Computed values

Calculations on Ge on Al's site next to Zr on Al's site in wurtzite AlN (P63mc) with HSE06 (remark: the host may rearrange around Ge_Al–Zr_Al(-2); shallow levels aren't counted) yield a minimum stable charge of -2 e.
Calculations on Ge on Zr's site next to Mg on Zr's site in monoclinic ZrO2 (P21/c) with HSE06 (remark: shallow levels aren't counted) yield a minimum stable charge of -4 e.
With HSE06, we obtain for the N_{O}-Hᵢ complex in wurtzite ZnO (remark: shallow levels aren't counted) a minimum stable charge of 0 e.
Calculations on the C_{O}-Si_{Ga} complex in β-Ga₂O₃ with HSE06 (remark: shallow levels aren't counted) yield a minimum stable charge of -1 e.
With HSE06, we obtain for the Mg_{Hf}-S_{O} complex in monoclinic HfO₂ (P2₁/c) (remark: shallow levels aren't counted) a minimum stable charge of -2 e.
Calculations on Ga on Si's site next to Mg on Si's site in α-quartz SiO2 (P3221) with HSE06 (remark: Ga_Si–Mg_Si(-3) may not be converged; shallow levels aren't counted) yield a minimum stable charge of -3 e.
With HSE06, we obtain for the B_{Ga}-N_{As} complex in zinc-blende GaAs (F-43m) (remark: B_Ga–N_As(-2) has rearranged away from the named sites; shallow levels aren't counted) a minimum stable charge of -2 e.
With HSE06, we obtain for the C_{Al}-Ge_{Al} complex in alpha-Al₂O₃ (remark: C_Al–Ge_Al(-6) has rearranged away from the named sites; some electrons of C_Al–Ge_Al(-6) may be the host's own; C_Al–Ge_Al(-6) may not be converged; shallow levels aren't counted) a minimum stable charge of -6 e.
With HSE06, we obtain for the N_{O}-Y_{Ti} complex in anatase TiO₂ (I4₁/amd) (remark: shallow levels aren't counted) a minimum stable charge of -2 e.
Calculations on the Be_{B}-Mg_{B} complex in h-BN (P6₃/mmc) with HSE06 (remark: Be_B–Mg_B(-2) has rearranged away from the named sites; shallow levels aren't counted) yield a minimum stable charge of -2 e.
Calculations on the point defect Ge_{Y} in cubic Y₂O₃ with HSE06 (remark: some electrons of Ge_Y(-3) may be the host's own; shallow levels aren't counted) yield a minimum stable charge of -3 e.
With HSE06, we obtain for the As_{Te}-Cl_{Te} complex in zinc-blende CdTe (remark: shallow levels aren't counted) a minimum stable charge of 0 e.